DFT results

Within PBE0-D3(BJ)/SMD//B3LYP-D4, the aqueous cleavage of the Hf-O bond of HfF3-OSi(OH)3 (a cluster model of a silicate of Hf) by H3PO4 (3 further explicit waters, etchant at 1 mol/L, an alternative to the lowest path found, a path on which the metal first binds the new group) (remark: this method missed its lab check; the metal has fewer neighbors than in many solids, so may react far more easily than its film; the metal may hold too few waters; ωB97M-V's barriers on metals are below measured ones; forms with a further bridge, which can be much lower, were left out) is found to have a ΔG‡(25 °C, largest rise from reactants or any earlier minimum) of 46.1 kJ mol⁻¹.

HCl-induced splitting of GeH2(OH)-SeGeH3 (GeSe model cluster) at its Ge–Se bond under aqueous conditions (3 further explicit waters, etchant at 1 mol/L, its parts already together, an alternative to the lowest path found, direct path with no adduct) was studied in LC-ωPBE-D3(BJ)/SMD//B3LYP-D4 (remark: this method missed its lab check; the vibrations don't confirm a saddle), where its ΔG‡(25 °C, largest rise from reactants or any earlier minimum) equals 57.6 kJ mol⁻¹.

Within r²SCAN-D4/SMD//B3LYP-D4, the aqueous cleavage of the Si-O bond of Si-OH at a bridgehead of the cage Si(OSiH2O)3SiH (a cluster model of SiO2) by water (helped by H3PO4) (3 further explicit waters, etchant at 1 mol/L, an alternative to the lowest path found, associative path) (remark: this method missed its lab check) is found to have a ΔG‡(25 °C, largest rise from reactants or any earlier minimum) of 72.3 kJ mol⁻¹.

Within LC-ωPBE-D3(BJ)/SMD//B3LYP-D4, Si–N bond cleavage in the silicon nitride cluster model Si(NHSiH3)(OH)2-NHSiH3 by two HF molecules in aqueous solution (3 further explicit waters, etchant at 1 mol/L, its parts already together, associative path) (remark: this method missed its lab check; ωB97M-V's Si-N barriers are far below those from measured etch rates) is found to have a ΔG‡(25 °C, largest rise from reactants or any earlier minimum) of 46.7 kJ mol⁻¹ and a log10 of the reaction rate per bond in 1/s from the Eyring equation at 25 °C with the preassociated etchant complex at 1 M of 4.6.

aqueous-phase oxidation of the Ge-H bond in the GeH2(GeH3)-H cluster model of Ge by the ClO⁻ anion (3 further explicit waters, etchant at 1 mol/L, one-step oxidation) was studied in PBE0-D3(BJ)/SMD//B3LYP-D4 (remark: this method missed its lab check; B3LYP-D4 and ωB97M-V disagree, so the saddle may be misplaced; only the oxidant's O transfer was searched, and its Cl transfer may be much faster; ωB97M-V's barriers for Ge and SiGe are far above those from measured etch rates), where its ΔG‡(25 °C, largest rise from reactants or any earlier minimum) equals 105.7 kJ mol⁻¹ and its base-10 logarithm of the per-bond Eyring rate in s⁻¹ at 25 °C and an etchant concentration of 1 mol L⁻¹ equals -5.7.

Within r²SCAN-D4/SMD//B3LYP-D4, the hydrolysis of the Si–O bond of Si(CH3)F2-OSiH3 (a low-k organosilicate cluster model) in aqueous solution (3 further explicit waters, in pure water, an alternative to the lowest path found, associative path) (remark: this method missed its lab check) is found to have a ΔG‡(25 °C, largest rise from reactants or any earlier minimum) of 62.8 kJ mol⁻¹.

Within ωB97M-V/C-PCM//B3LYP-D4, the Ge(OH)2F-OSiH3 + OH⁻ reaction (aqueous, Ge-O cleavage, SiGe oxide cluster model) (3 further explicit waters, etchant at 1 mol/L, an alternative to the lowest path found, associative path) (remark: this method missed its lab check) is found to have a ΔG‡(25 °C, largest rise from reactants or any earlier minimum) of 51.8 kJ mol⁻¹.

Within PBE0-D3(BJ)/SMD//B3LYP-D4, the aqueous-phase oxidation of In(OH)2(H2O)-AsH2 (a model cluster for InAs) with H2O2 at the In-As bond (4 further explicit waters, etchant at 1 mol/L, an alternative to the lowest path found, multistep oxidation) (remark: this method missed its lab check; the metal has fewer neighbors than in many solids, so may react far more easily than its film; the metal may hold too few waters; ωB97M-V's barriers on metals are below measured ones) is found to have a ΔG‡(25 °C, largest rise from reactants or any earlier minimum) of 115.0 kJ mol⁻¹.

the breaking of the Si-O bond in a cluster model of SiO2, Si(OH)2F-OSiH3, on reaction with HF2⁻ in the aqueous phase (4 further explicit waters, etchant at 1 mol/L, associative path) was studied in PBE0-D3(BJ)/SMD//B3LYP-D4 (remark: this method missed its lab check), where its ΔG‡(25 °C, largest rise from reactants or any earlier minimum) equals 35.3 kJ mol⁻¹ and its base-10 logarithm of the per-bond Eyring rate in s⁻¹ at 25 °C and an etchant concentration of 1 mol L⁻¹ equals 6.6.

the SiF3-Ge(SiH3)3 + HO2⁻ reaction in aqueous solution (Si–Ge bond oxidation, SiGe cluster model) (3 further explicit waters, etchant at 1 mol/L, an alternative to the lowest path found, multistep oxidation) was studied in r²SCAN-D4/SMD//B3LYP-D4 (remark: this method missed its lab check; ωB97M-V's barriers for Ge and SiGe are far above those from measured etch rates), where its ΔG‡(25 °C, largest rise from reactants or any earlier minimum) equals 18.1 kJ mol⁻¹.

the aqueous oxidation of the Si-Si bond of Si(SiH3)(OH)2-SiH3 (a cluster model of silicon) by H2O2 (1 further explicit water, etchant at 1 mol/L, multistep oxidation) was studied in ωB97M-V/C-PCM//B3LYP-D4 (remark: this method missed its lab check), where its ΔG‡(25 °C, largest rise from reactants or any earlier minimum) equals 109.4 kJ mol⁻¹ and its base-10 logarithm of the per-bond Eyring rate in s⁻¹ at 25 °C and an etchant concentration of 1 mol L⁻¹ equals -6.4.

SiO2 cluster model, Si4O6 cage with H at the other corners: Si-O cleavage at the Si(OH)-O corner by aqueous H3PO4 (3 further explicit waters, etchant at 1 mol/L, associative path) was studied in LC-ωPBE-D3(BJ)/SMD//B3LYP-D4 (remark: this method missed its lab check), where its ΔG‡(25 °C, largest rise from reactants or any earlier minimum) equals 53.7 kJ mol⁻¹ and its base-10 logarithm of the per-bond Eyring rate in s⁻¹ at 25 °C and an etchant concentration of 1 mol L⁻¹ equals 3.4.

the aqueous cleavage of the Si-O bond of Si(OH)3-OGe(OH)3 (a cluster model of SiGe's oxide) by HF with H3PO4 (3 further explicit waters, etchant at 1 mol/L, its parts already together, associative path) was studied in LC-ωPBE-D3(BJ)/SMD//B3LYP-D4 (remark: this method missed its lab check), where its ΔG‡(25 °C, largest rise from reactants or any earlier minimum) equals 59.4 kJ mol⁻¹ and its log10 of the reaction rate per bond in 1/s from the Eyring equation at 25 °C with the preassociated etchant complex at 1 M equals 2.4.

the Si-N bond-breaking reaction in wet etching of silicon nitride by aqueous H3PO4 plus H3O⁺ (cluster model Si(NHSiH3)F2-NHSiH3) (3 further explicit waters, etchant at 1 mol/L, its parts already together, an alternative to the lowest path found, associative path) was studied in LC-ωPBE-D3(BJ)/SMD//B3LYP-D4 (remark: this method missed its lab check; ωB97M-V's Si-N barriers are far below those from measured etch rates), where its ΔG‡(25 °C, largest rise from reactants or any earlier minimum) equals 63.2 kJ mol⁻¹.

the aqueous cleavage of the Si-O bond of Si(NH2)3-OSiH3 (a cluster model of silicon oxynitride) by H3PO4 with H3O⁺ (3 further explicit waters, etchant at 1 mol/L, its parts already together, associative path) was studied in LC-ωPBE-D3(BJ)/SMD//B3LYP-D4 (remark: this method missed its lab check; probably overstates the barrier, as another protonated group would leave first), where its ΔG‡(25 °C, largest rise from reactants or any earlier minimum) equals 75.9 kJ mol⁻¹ and its log10 of the reaction rate per bond in 1/s from the Eyring equation at 25 °C with the preassociated etchant complex at 1 M equals -0.5.

the OH⁻-mediated scission of the Si-O bond in Si(OH)3-OH, in water (4 further explicit waters, etchant at 1 mol/L, associative path) was studied in ωB97M-V/C-PCM//B3LYP-D4 (remark: this method missed its lab check), where its ΔG‡(25 °C, largest rise from reactants or any earlier minimum) equals 49.5 kJ mol⁻¹ and its base-10 logarithm of the per-bond Eyring rate in s⁻¹ at 25 °C and an etchant concentration of 1 mol L⁻¹ equals 4.1.

H3PO4-induced splitting of Zr(OH)3-OZr(OH)3 (ZrO2 model cluster) at its Zr–O bond under aqueous conditions (2 further explicit waters, etchant at 1 mol/L, a path on which the metal first binds the new group) was studied in ωB97M-V/C-PCM//B3LYP-D4 (remark: this method missed its lab check; another path, with a much lower barrier, may be taken instead; the metal has fewer neighbors than in many solids, so may react far more easily than its film; the metal may hold too few waters; ωB97M-V's barriers on metals are below measured ones; forms with a further bridge, which can be much lower, were left out), where its ΔG‡(25 °C, largest rise from reactants or any earlier minimum) equals 70.9 kJ mol⁻¹ and its base-10 logarithm of the per-bond Eyring rate in s⁻¹ at 25 °C and an etchant concentration of 1 mol L⁻¹ equals 0.4.

Within ωB97M-V/C-PCM//B3LYP-D4, the breaking of the Si-O bond in a cluster model of SiO2, Si(OH)F2-OSiH3, on reaction with OH⁻ in the aqueous phase (4 further explicit waters, etchant at 1 mol/L, associative path) (remark: this method missed its lab check) is found to have a ΔG‡(25 °C, largest rise from reactants or any earlier minimum) of 57.3 kJ mol⁻¹ and a base-10 logarithm of the per-bond Eyring rate in s⁻¹ at 25 °C and an etchant concentration of 1 mol L⁻¹ of 2.8.

Within PBE0-D3(BJ)/SMD//B3LYP-D4, the aqueous oxidation of the Si-H bond of Si-H on the dimer of a nine-atom cage cut from Si(100) and capped with H (a cluster model of silicon) by H2SO5 (3 further explicit waters, etchant at 1 mol/L, its parts already together, one-step oxidation) (remark: this method missed its lab check; B3LYP-D4 and ωB97M-V disagree, so the saddle may be misplaced) is found to have a ΔG‡(25 °C, largest rise from reactants or any earlier minimum) of 100.7 kJ mol⁻¹ and a log10 of the reaction rate per bond in 1/s from the Eyring equation at 25 °C with the preassociated etchant complex at 1 M of -4.9.

the aqueous cleavage of the W-N bond of WO2(OH)-NHWO2OH (a cluster model of the oxidised surface of a nitride of W) by HF with H3O⁺ (3 further explicit waters, etchant at 1 mol/L, its parts already together, an alternative to the lowest path found, a path on which the metal first binds the new group) was studied in ωB97M-V/SMD//B3LYP-D4 (remark: this method missed its lab check; the metal has fewer neighbors than in many solids, so may react far more easily than its film; the metal may hold too few waters; ωB97M-V's barriers on metals are below measured ones; forms with a further bridge, which can be much lower, were left out), where its ΔG‡(25 °C, largest rise from reactants or any earlier minimum) equals 30.9 kJ mol⁻¹.

the aqueous cleavage of the Si-Sb bond of SiF3-SbH2 (a cluster model of antimony-doped silicon) by F⁻ (3 further explicit waters, etchant at 1 mol/L, an alternative to the lowest path found, associative path) was studied in PBE0-D3(BJ)/SMD//B3LYP-D4 (remark: this method missed its lab check; rough, as a constrained structure stands in for a saddle), where its ΔG‡(25 °C, largest rise from reactants or any earlier minimum) equals 39.8 kJ mol⁻¹.

the cleavage of the Si-H bond of SiH(GeH3)2-H (a cluster model of SiGe) by HF with H3O⁺ in aqueous solution (3 further explicit waters, etchant at 1 mol/L, its parts already together, direct path with no adduct) was studied in PBE0-D3(BJ)/SMD//B3LYP-D4 (remark: this method missed its lab check), where its ΔG‡(25 °C, largest rise from reactants or any earlier minimum) equals 97.5 kJ mol⁻¹ and its log10 of the reaction rate per bond in 1/s from the Eyring equation at 25 °C with the preassociated etchant complex at 1 M equals -4.3.

Within r²SCAN-D4/SMD//B3LYP-D4, the Si-N cleavage reaction in the SiN_x wet etch by aqueous HF (model cluster Si(NH2)3-NH2) (4 further explicit waters, etchant at 1 mol/L, an alternative to the lowest path found, associative path) (remark: this method missed its lab check; ωB97M-V's Si-N barriers are far below those from measured etch rates) is found to have a ΔG‡(25 °C, largest rise from reactants or any earlier minimum) of 27.4 kJ mol⁻¹.

Within PBE0-D3(BJ)/SMD//B3LYP-D4, the aqueous oxidation of the Si-Ge bond of Si(OH)2-Ge on an edge of a ten-atom cage cut from silicon and capped with H, as on a (100) face, with Si elsewhere (a cluster model of SiGe) by HO2⁻ (3 further explicit waters, etchant at 1 mol/L, multistep oxidation) (remark: this method missed its lab check; ωB97M-V's barriers for Ge and SiGe are far above those from measured etch rates) is found to have a ΔG‡(25 °C, largest rise from reactants or any earlier minimum) of 50.1 kJ mol⁻¹ and a base-10 logarithm of the per-bond Eyring rate in s⁻¹ at 25 °C and an etchant concentration of 1 mol L⁻¹ of 4.0.